Simulation summary

Crystal & Space group & System & Theory & Remark & Result \\
\hline
C8H28F6N2O4V2 & No. 2 & - & optB88-vdW & - & largest atomic spin magnetic moment 0.991 μB \\
Ca3CrN3 & Cmcm & on the lattice of Ca3TiN3 & hybrid DFT (HSE06) & - & largest atomic spin magnetic moment 0.972 μB \\
C4H16Cl4FeN2 & P21/c & at 1 GPa & rVV10 & - & largest atomic spin magnetic moment 3.351 μB \\
CsUTiTe5 & No. 51 & - & HSEsol & - & largest atomic spin magnetic moment 2.196 μB \\
ZrCuAl & Imma & - & DFT (LDA) & doubtful: a missing or small moment may come from starting with too little spin, or none & largest atomic spin magnetic moment 0.000 μB \\
ZrVSi2O7 & No. 5 & spins ferromagnetic & DFT (LDA) & - & largest atomic spin magnetic moment 2.431 μB \\
FePd4 & I4/m & spins 120° spiral & AM05 & - & largest atomic spin magnetic moment 3.193 μB; total energy with respect to the ferromagnetically initialised state 63.55 meV per Fe atom \\
NiCl3 & R-3c & - & PBEsol+SOC & - & largest atomic spin magnetic moment 0.472 μB; maximum absolute site-resolved orbital moment m_orb 0.041 μB \\
Rb3MnCl5 & I4/mcm & - & r2SCAN+rVV10 & - & largest atomic spin magnetic moment 4.368 μB \\
Ba2MnB2O6 & No. 12 & spins alternating (110) planes & DD-RSH-CAM & - & largest atomic spin magnetic moment 4.685 μB \\
BaAg2MnO4 & No. 23 & - & DFT-PBEsol & - & largest atomic spin magnetic moment 2.525 μB; density of electronic states g(E) within roughly 0.2 eV on either side of the Fermi level 0.237 states/eV per atom; spin polarization P close to the Fermi level 99.07 % \\
FeCoC & No. 10 & spins up-up-down-down & WC & - & largest atomic spin magnetic moment 1.629 μB; total energy with respect to the ferromagnetically initialised state 35.15 meV per Fe atom \\